Formula	Symmetry	System	Functional	Result
SrYAgSn	F-43m, #216	119Sn Mössbauer parameters	r2SCAN	tin isomer shift referenced to SnO2 or CaSnO3 1.94 mm/s; quadrupole splitting ΔEQ of Sn 0.00 mm/s
Ba2SnSe3F2	Pnma, #62	119Sn Mössbauer parameters	r2SCAN+rVV10	tin isomer shift referenced to SnO2 or CaSnO3 1.55 mm/s; quadrupole splitting ΔEQ of Sn 1.09 mm/s; principal component of the electric field gradient at the tin site -13.0 ×10²¹ V/m²; asymmetry parameter η of the Sn EFG tensor 0.27
Cu3SnO4	I-42m	119Sn Mössbauer spectrum	r2SCAN	tin isomer shift referenced to SnO2 or CaSnO3 0.77 mm/s; quadrupole splitting ΔEQ of Sn -0.50 mm/s; principal component of the electric field gradient at the tin site 5.98 ×10²¹ V/m²; asymmetry parameter η of the Sn EFG tensor 0.00
ScGaSn	Cmcm, #63	119Sn Mössbauer parameters	r2SCAN	tin isomer shift referenced to SnO2 or CaSnO3 2.08 mm/s; quadrupole splitting ΔEQ of Sn -1.75 mm/s; principal component of the electric field gradient at the tin site 20.0 ×10²¹ V/m²; asymmetry parameter η of the Sn EFG tensor 0.59
Mg4SnBi	C2/c, #15	119Sn Mössbauer parameters	r2SCAN	tin isomer shift referenced to SnO2 or CaSnO3 1.87 mm/s; quadrupole splitting ΔEQ of Sn 0.34 mm/s; principal component of the electric field gradient at the tin site -4.12 ×10²¹ V/m²; asymmetry parameter η of the Sn EFG tensor 0.04
C8H24Cl2S2Sb2Sn	P2_1/c, #14	119Sn Mössbauer parameters	r2SCAN+rVV10	tin isomer shift referenced to SnO2 or CaSnO3 1.56 mm/s; quadrupole splitting ΔEQ of Sn 4.17 mm/s; principal component of the electric field gradient at the tin site -50.1 ×10²¹ V/m²; asymmetry parameter η of the Sn EFG tensor 0.15
LaRhSn	Pnma, #62	119Sn Mössbauer parameters	r2SCAN	tin isomer shift referenced to SnO2 or CaSnO3 1.80 mm/s; quadrupole splitting ΔEQ of Sn 0.85 mm/s; principal component of the electric field gradient at the tin site -10.1 ×10²¹ V/m²; asymmetry parameter η of the Sn EFG tensor 0.33
Ta2Pd9Sn	P4/mmm, #123	119Sn Mössbauer parameters	r2SCAN	tin isomer shift referenced to SnO2 or CaSnO3 1.59 mm/s; quadrupole splitting ΔEQ of Sn 0.25 mm/s; principal component of the electric field gradient at the tin site -3.01 ×10²¹ V/m²; asymmetry parameter η of the Sn EFG tensor 0.00
Li2ZnSn2	I4_1/amd, #141	119Sn Mössbauer parameters	r2SCAN	tin isomer shift referenced to SnO2 or CaSnO3 1.95 mm/s; quadrupole splitting ΔEQ of Sn -1.29 mm/s; principal component of the electric field gradient at the tin site 13.7 ×10²¹ V/m²; asymmetry parameter η of the Sn EFG tensor 0.92
LaSnSi	Cmcm, #63	119Sn Mössbauer parameters	r2SCAN	tin isomer shift referenced to SnO2 or CaSnO3 2.23 mm/s; quadrupole splitting ΔEQ of Sn 1.78 mm/s; principal component of the electric field gradient at the tin site -20.6 ×10²¹ V/m²; asymmetry parameter η of the Sn EFG tensor 0.51
Cu2CdSn3S8	R-3m, #166	119Sn Mössbauer parameters	r2SCAN	tin isomer shift referenced to SnO2 or CaSnO3 1.26 mm/s; quadrupole splitting ΔEQ of Sn -0.14 mm/s; principal component of the electric field gradient at the tin site 1.52 ×10²¹ V/m²; asymmetry parameter η of the Sn EFG tensor 0.83
BaFeSn2F8	P-1, #2	119Sn Mössbauer parameters	r2SCAN	tin isomer shift referenced to SnO2 or CaSnO3 3.36 mm/s; quadrupole splitting ΔEQ of Sn 1.72 mm/s; principal component of the electric field gradient at the tin site -20.6 ×10²¹ V/m²; asymmetry parameter η of the Sn EFG tensor 0.23
Ba2Pd6SnSi	C2/m	119Sn Mössbauer spectrum	r2SCAN	tin isomer shift referenced to SnO2 or CaSnO3 1.67 mm/s; quadrupole splitting ΔEQ of Sn 1.51 mm/s; principal component of the electric field gradient at the tin site -18.2 ×10²¹ V/m²; asymmetry parameter η of the Sn EFG tensor 0.15
BaMg6Sn2	P4/mmm	119Sn Mössbauer spectrum	r2SCAN	tin isomer shift referenced to SnO2 or CaSnO3 2.08 mm/s; quadrupole splitting ΔEQ of Sn -1.49 mm/s; principal component of the electric field gradient at the tin site 18.0 ×10²¹ V/m²; asymmetry parameter η of the Sn EFG tensor 0.00
AgBi2SnSe4	P2/m, #10	119Sn Mössbauer parameters	r2SCAN+rVV10	tin isomer shift referenced to SnO2 or CaSnO3 3.49 mm/s; quadrupole splitting ΔEQ of Sn 0.31 mm/s; principal component of the electric field gradient at the tin site -3.58 ×10²¹ V/m²; asymmetry parameter η of the Sn EFG tensor 0.44
Sc2Ga2Sn	P4/mbm, #127	119Sn Mössbauer parameters	r2SCAN	tin isomer shift referenced to SnO2 or CaSnO3 1.68 mm/s; quadrupole splitting ΔEQ of Sn 0.77 mm/s; principal component of the electric field gradient at the tin site -9.26 ×10²¹ V/m²; asymmetry parameter η of the Sn EFG tensor 0.00
Sr2Au3Al4Sn	P-4m2, #115	119Sn Mössbauer parameters	r2SCAN	tin isomer shift referenced to SnO2 or CaSnO3 2.00 mm/s; quadrupole splitting ΔEQ of Sn 1.37 mm/s; principal component of the electric field gradient at the tin site -16.6 ×10²¹ V/m²; asymmetry parameter η of the Sn EFG tensor 0.00
PtAuSn2	P-3m1, #164	119Sn Mössbauer parameters	r2SCAN	tin isomer shift referenced to SnO2 or CaSnO3 1.96 mm/s; quadrupole splitting ΔEQ of Sn -0.32 mm/s; principal component of the electric field gradient at the tin site 3.80 ×10²¹ V/m²; asymmetry parameter η of the Sn EFG tensor 0.00
Sc2Ru5SnB2	P4/mbm, #127	119Sn Mössbauer parameters	r2SCAN	tin isomer shift referenced to SnO2 or CaSnO3 1.34 mm/s; quadrupole splitting ΔEQ of Sn -0.93 mm/s; principal component of the electric field gradient at the tin site 11.2 ×10²¹ V/m²; asymmetry parameter η of the Sn EFG tensor 0.00
Mg12In3Sn	P4/mmm, #123	119Sn Mössbauer parameters	r2SCAN	tin isomer shift referenced to SnO2 or CaSnO3 2.06 mm/s
LaInGaSn	Pmmm, #47	119Sn Mössbauer parameters	r2SCAN	tin isomer shift referenced to SnO2 or CaSnO3 2.28 mm/s; quadrupole splitting ΔEQ of Sn -1.44 mm/s; principal component of the electric field gradient at the tin site 17.4 ×10²¹ V/m²; asymmetry parameter η of the Sn EFG tensor 0.05
SmCuSn	P6_3/mmc, #194	119Sn Mössbauer parameters	r2SCAN	tin isomer shift referenced to SnO2 or CaSnO3 1.67 mm/s; quadrupole splitting ΔEQ of Sn -0.12 mm/s; principal component of the electric field gradient at the tin site 1.44 ×10²¹ V/m²; asymmetry parameter η of the Sn EFG tensor 0.00
Pd8SnP2	C2/m	119Sn Mössbauer spectrum	r2SCAN	tin isomer shift referenced to SnO2 or CaSnO3 1.54 mm/s; quadrupole splitting ΔEQ of Sn -0.62 mm/s; principal component of the electric field gradient at the tin site 7.36 ×10²¹ V/m²; asymmetry parameter η of the Sn EFG tensor 0.23
La2Au3SnGe4	P-4m2, #115	119Sn Mössbauer parameters	r2SCAN	tin isomer shift referenced to SnO2 or CaSnO3 2.34 mm/s; quadrupole splitting ΔEQ of Sn 1.44 mm/s; principal component of the electric field gradient at the tin site -17.4 ×10²¹ V/m²; asymmetry parameter η of the Sn EFG tensor 0.00